Simulation summary

formula; case; method; remark; net Bader charge of the silicon atom in the ground state [e]; Si Bader charge (core-hole state, incl. hole charge) [e]; increase in the adsorbate's Bader electron population with the core hole (an overestimate of the charge transfer)
hydroxylated α-cristobalite SiO2(101) (single silanols, 4.9 OH/nm²); "Si atom (in C2H9N2Si; bonded to N and 2 C, and to O of the surface) of the adsorbed product of the step O-SiMe2(NMe2)* + N2H4 → O-SiMe2(NHNH2)* + HNMe2 (earlier: SiMe2(NMe2)2 binds at O-H and loses NMe2 as HNMe2), 0.61 nm⁻² coverage"; r2SCAN on r2SCAN+rVV10 geometries; the product may have lower forms; 2.98; 2.51; 0.20